{"formula": "Si-CH3-terminated α-cristobalite SiO2(101) at 4.9 groups nm⁻²", "case": "etch step (*O)3Si(CH3) + HCl(g) → (*O)2SiCl(CH3) + *OH (HCl breaking the Si-O back bond), cell area 1.63 nm²", "xc": "r²SCAN+rVV10", "zero-point contribution to the activation barrier measured from the adsorbed reactant [eV]": 0.08, "ZPE correction to ETS (referenced to the separated reactants) [eV]": 0.13, "zero-point contribution to the adsorption energy of the reactant [eV]": 0.05, "change in zero-point energy from the separated reactants to the product [eV]": 0.14}